Simulation summary

Q: What does RPBE ΔSCF on r²SCAN+rVV10 geometries give for a surface Ti atom (bonded to 3 O, and to 2 F of the adsorbate; 1.0 Å above the adsorbate-free surface's top heavy atom) beside reacted F2 (split into 2 × F (on Ti)) on (111)-oriented TiN with O on every N site of the next growth layer and H attached to one of every three such O atoms (adsorption density 1.08 nm⁻²) (remark: its lab check passed, but had no case like this; an idealized termination; other products may be lower)?
A: The Ti 2p3/2 core-level shift with respect to the substrate line is 1.60 eV.